Crystal	Space group	Method	Result
Cs₄Cd₂PbGe	Amm2	DFT (r2SCAN)	mean Bader charge (Cs) 0.66 e; mean Bader charge (Cd) -0.25 e; mean Bader charge (Pb) -1.07 e; mean Bader charge (Ge) -1.08 e
C₈H₁₀O₃	P2₁	r2SCAN+rVV10	mean Bader charge (C) 0.23 e; mean Bader charge (H) 0.17 e; mean Bader charge (O) -1.21 e
CsEu(CO₃)₂	C2/c	DFT (r2SCAN)	mean Bader charge (Cs) 0.90 e; mean Bader charge (Eu) 2.19 e; mean Bader charge (C) 2.36 e; mean Bader charge (O) -1.30 e
RaGdFe₂O₅	P4/mmm	r2SCAN+U	mean Bader charge (Ra) 1.59 e; mean Bader charge (Gd) 2.15 e; mean Bader charge (Fe) 1.59 e; mean Bader charge (O) -1.38 e